Computed values

Task: estimate the PET-MAD-S 1.6 (machine-learned potential) result for Al$_3$NiRu$_2$ (Pmmm, #47) (+0.75% axial strain in the [100] direction).
Answer: strain energy 0.509 meV/atom and tension-positive uniaxial stress 1.699 GPa

Task: estimate the DFT-LDA result for gray antimony (Sb) (+4.5% [0001]/[1$\bar{1}$00] shear strain).
Answer: strain energy 7.650 meV/atom and shear stress 1.780 GPa

Q: What does DFT (PBEsol) give for Si$_5$CGe$_4$ (Imm2, #44) (+1.5% equibiaxial strain in (001))?
A: The strain energy is 4.247 meV/atom and the ⟨σ$_∥$⟩ (tension positive) is 2.369 GPa.

Q: What does PET-MAD-S 1.6 (machine-learned potential) give for Hg$_5$SSe$_4$ (R3m, #160) (+2% uniaxial deformation along [0001], cell otherwise fixed)?
A: The strain energy is 2.732 meV/atom and the tension-positive uniaxial stress is 1.496 GPa.

Task: estimate the PBE+D3(BJ) result for SnZrSe$_4$ (C2/m, #12) (+1% axial strain in the [001] direction).
Answer: strain energy 0.588 meV/atom and tension-positive uniaxial stress 0.732 GPa

Q: What does DFT (PBEsol) give for WO$_3$ (Pm$\bar{3}$m, #221) (-3% equibiaxial strain in (110), other strain components zero)?
A: The strain energy is 48.35 meV/atom and the ⟨σ$_∥$⟩ (tension positive) is -20.19 GPa.

Task: estimate the PET-OMat-S (machine-learned potential) result for Ti$_2$Zr$_2$HfN$_5$ (Immm, #71) (-0.5% equibiaxial strain in (001)).
Answer: strain energy 0.829 meV/atom and ⟨σ$_∥$⟩ (tension positive) -2.400 GPa

Q: What does PET-OMAD-S+D3(BJ) (machine-learned potential) give for InN (F-43m) (-4.5% biaxial strain in the (001) plane)?
A: The strain energy is 28.22 meV/atom and the ⟨σ$_∥$⟩ (tension positive) is -6.912 GPa.